yttrium scandium telluride (YSc2Te4) (space group C2/m)
functional: DFT-HSE06
density of states within about 0.2 eV of the Fermi level: 0.389 states/eV per atom

ordered Cs1.5Rb0.5KSb (space group P3m1)
functional: r2SCAN+D4
calculated widest gap near the Fermi level: 0.581 eV
calculated gap between filled and empty levels: 0.581 eV

nickel perrhenate (space group P-3m1), Ni_Re^×, 33-atom supercell, referenced to the pure elements
functional: r2SCAN+rVV10
formation energy: 10.09 eV

Ge7Si3C4 (space group Cm), neutral Ge-on-Si antisite (next to 3 Ge and 1 Si), 42-atom cell
functional: DFT-r2SCAN
density of states within about 0.4 eV of the Fermi level: 0.139 states/eV per atom

LaIr2B2C (space group I4/mmm), (100) surface, 5.8 Å film
functional: r2SCAN+SOC
surface energy: 2.19 J/m²

cobalt germanide (Co3Ge4) (space group C2/m)
functional: DFT (LDA)
density of states within about 0.4 eV of the Fermi level: 0.829 states/eV per atom

Mg2HfPt3 (space group P-3m1)
functional: rev-vdW-DF2
remark: doubtful: it includes the strain energy of another functional's geometry
formation energy: -0.95 eV per atom

cesium silver oxide (CsAgO) (space group I4/mmm), Ni_Ag, 1 out of 12
functional: DFT-HSE06
substitution energy: -1.18 eV